According to DFT-PBEsol, a (110)-oriented surface of tetragonal ScZrP2 [P4/mmm, No. 123] (5.2 Å slab) has a density of states within about 0.2 eV of the Fermi level of 0.364 states/eV per atom.